Computed values

When C_O in ferroelectric orthorhombic HfO2 (O sublattice position coordinated by 4 Hf atoms, mean separation 2.18 Å, total spin magnetization 0 μB (charge state +2), 1 μB (charge state +1), metastable state of the +1 defect) is calculated with hybrid DFT (HSE06) (remark: it has rearranged away from the named sites; such values missed their lab check), the emission width at 0 K (hole capture at charge +1) is 0.50 eV.